According to r²SCAN, Ge0.8Hf0.2O2 glass (remark: a learned potential made the glass) has a static dielectric constant of 7.93. At the r²SCAN level, BSiOxNy glass (B:Si = 59:41, O:N = 89:11) (remark: a learned potential made the glass) shows a static dielectric constant of 3.86. According to r²SCAN+rVV10, Ti0.38Zr0.33La0.29O1.855 glass (remark: a learned potential made the glass) has a density of 5.264 g/cm³, a Young's modulus of 121 GPa, a mean coordination of the cations of 6.49, a mean bond length of 2.206 Å and a formation energy of -3.60 eV/atom. According to r²SCAN+rVV10, In0.75Zn0.13Ge0.12O1.495 glass (remark: a learned potential made the glass) has a density of 6.450 g/cm³, a Young's modulus of 102 GPa, a mean coordination of the cations of 5.36, a mean bond length of 2.111 Å and a formation energy of -1.76 eV/atom. According to r²SCAN with HSE06's shift, Sn0.48In0.3Ga0.22O1.74 glass (remark: a learned potential made the glass) has a refractive index at 633 nm of 2.056. At the r²SCAN with HSE06's shift level, Ta0.55Nb0.37Ba0.08O2.38 glass (remark: a learned potential made the glass) shows a calculated Tauc gap of 4.40 eV and a refractive index at 633 nm of 2.117. At the r²SCAN level, In0.56Mg0.21Ga0.16Zn0.07O1.36 glass (remark: a learned potential made the glass) shows a static dielectric constant of 13.6. At the r²SCAN+rVV10 level, amorphous Si27Ge22Se28Te23 (remark: a learned potential made the glass) shows a density of 4.257 g/cm³, a Young's modulus of 29.1 GPa, a mean coordination of 2.97, a mean bond length of 2.467 Å and a formation energy of -0.0937 eV/atom. According to a learned potential, SiAlOxNy glass (Si:Al = 69:31, O:N = 88:12) has a density of 2.482 g/cm³, a number density of 74.26 atoms/nm³ and a mean coordination of the cations of 4.057. At the r²SCAN level, Hf0.92La0.08O1.96 glass (remark: a learned potential made the glass) shows a static dielectric constant of 19.9. At the r²SCAN+rVV10 level, Zn0.56Sn0.3In0.07Si0.07O1.405 glass (remark: a learned potential made the glass) shows a density of 5.877 g/cm³, a Young's modulus of 107 GPa, a mean coordination of the cations of 4.88, a mean bond length of 2.018 Å and a formation energy of -1.77 eV/atom. According to a learned potential, amorphous Si58La26Al16 oxide has a density of 3.482 g/cm³, a number density of 68.58 atoms/nm³ and a mean coordination of the cations of 4.799. At the r²SCAN+rVV10 level, amorphous Ge39Se38Te23 (remark: a learned potential made the glass) shows a density of 4.803 g/cm³, a Young's modulus of 22.3 GPa, a mean coordination of 2.76, a mean bond length of 2.496 Å and a formation energy of -0.0914 eV/atom. According to r²SCAN+rVV10, ZrAlOxNy glass (Zr:Al = 77:23, O:N = 77:23) (remark: a learned potential made the glass) has a density of 5.066 g/cm³, a Young's modulus of 154 GPa, a mean coordination of the cations of 5.82, a mean bond length of 2.092 Å and a formation energy of -3.06 eV/atom. According to r²SCAN with HSE06's shift, amorphous Si70Al24B6 oxynitride with 68% N (remark: a learned potential made the glass) has a calculated Tauc gap of 4.69 eV and a refractive index at 633 nm of 1.903. According to r²SCAN+rVV10, Pb0.35Bi0.29Si0.19La0.17O1.42 glass (remark: a learned potential made the glass) has a density of 7.172 g/cm³, a Young's modulus of 43.9 GPa, a mean coordination of the cations of 4.82, a mean bond length of 2.247 Å and a formation energy of -2.12 eV/atom. At the r²SCAN with HSE06's shift level, amorphous Si16Te62S22 (remark: a learned potential made the glass) shows a refractive index at 1550 nm of 3.793. At the r²SCAN level, As23Ge27S19Se31 glass (remark: a learned potential made the glass) shows a static dielectric constant of 10.5. At the r²SCAN+rVV10 level, SiCaYOxNy glass (Si:Ca:Y = 72:17:11, O:N = 61:39) (remark: a learned potential made the glass) shows a density of 3.106 g/cm³, a Young's modulus of 120 GPa, a mean coordination of the cations of 4.56, a mean bond length of 1.945 Å and a formation energy of -2.37 eV/atom. At the r²SCAN with HSE06's shift level, ZrHfLuOxNy glass (Zr:Hf:Lu = 35:34:31, O:N = 51:49) (remark: a learned potential made the glass) shows a calculated Tauc gap of 3.12 eV and a refractive index at 633 nm of 2.473. According to HSE06, amorphous Si70Sr30 oxynitride with 25% N (remark: a learned potential made the glass) has a calculated gap with tail states of 4.45 eV. According to r²SCAN, Ga0.7Si0.3O1.65 glass (remark: a learned potential made the glass) has a static dielectric constant of 8.38. At the r²SCAN with HSE06's shift level, amorphous Hf50W27La23 oxide (remark: a learned potential made the glass) shows a calculated Tauc gap of 4.23 eV and a refractive index at 633 nm of 2.054. According to r²SCAN with HSE06's shift, Ge19Se34Te47 glass (remark: a learned potential made the glass) has a refractive index at 1550 nm of 3.621. At the r²SCAN with HSE06's shift level, Ta0.43Zr0.43Ti0.14O2.215 glass (remark: a learned potential made the glass) shows a calculated Tauc gap of 4.39 eV and a refractive index at 633 nm of 2.174. At the HSE06 level, SiTiOxNy glass (Si:Ti = 92:8, O:N = 61:39) (remark: a learned potential made the glass) shows a calculated gap with tail states of 3.23 eV. According to r²SCAN+rVV10, Hf0.53La0.27Zr0.2O1.865 glass (remark: a learned potential made the glass) has a density of 7.736 g/cm³, a Young's modulus of 127 GPa, a mean coordination of the cations of 6.57, a mean bond length of 2.228 Å and a formation energy of -3.75 eV/atom. At the r²SCAN+D3 level, As27Ge31Se7.6Te34.4 glass (remark: a learned potential made the glass) shows a formation energy of 0.0573 eV/atom. At the r²SCAN level, Sr0.5Si0.3Al0.2O1.4 glass (remark: a learned potential made the glass) shows a formation energy of -3.181 eV/atom. According to r²SCAN with HSE06's shift, Ta0.53Ga0.19Ge0.17Zr0.11O2.17 glass (remark: a learned potential made the glass) has a calculated Tauc gap of 4.84 eV and a refractive index at 633 nm of 1.989. At the r²SCAN level, amorphous Mg51Si28Al21 oxide (remark: a learned potential made the glass) shows a formation energy of -2.957 eV/atom. At the r²SCAN+rVV10 level, Si–B–C–H glass (30 at.% Si, 6 at.% B, 50 at.% C and 14 at.% H, mass density 2.695 g cm⁻³) (remark: a learned potential made the glass) shows a Young's modulus of 284 GPa, a mean bond length of 1.816 Å, a formation energy of 0.196 eV/atom and a pressure of 0.13 GPa.